Calculated properties

We ran r²SCAN+rVV10 on a surface Ta atom (bonded to 10 Ta, and to N of the adsorbate; 0.1 Å above the adsorbate-free surface's top heavy atom; one of 2 alike) beside the adsorbed product of the step N2H4 → NHNH2* + H* (N2H4 dissociates at a bond to H) on adsorbate-free Ta (110) facet (coverage 0.81 × 10¹⁴ cm⁻²) (remark: the product may have lower forms) and found that its shortest Ta-Ta bond distance is 2.81 angstrom, its maximum Ta–Ta bond length is 3.32 angstrom and its surface–adsorbate Ta–N bond length is 2.20 angstrom.